Computed values

- C₂N₂Se (No. 61), same cell size and shape as C₂N₂S: r2SCAN0 theoretical bandgap energy 5.47 eV
- Al₄PAsSb₂ (No. 121): GW (G₀W₀@HSE06) theoretical bandgap energy 1.77 eV
- CH₄N₂Se (No. 18), under 2 GPa pressure: N12 theoretical bandgap energy 2.45 eV
- CaZnCdTeO₆ (No. 146): HSE06 theoretical bandgap energy 3.61 eV
- CaWO₄ (No. 88), strained +2.25% in shear between [110] and [001]: BLYP theoretical bandgap energy 4.00 eV
- Hf2Fe2In (P4/mbm): PBEsol+SOC theoretical bandgap energy 0.00 eV
- CsKTi₂O₁₂I₂ (No. 5), +2.4% (001) biaxial strain: HSE06 theoretical bandgap energy 3.73 eV
- Pb₂Zr₃O₈ (No. 12), +0.5% (010) biaxial strain: PBEsol theoretical bandgap energy 3.12 eV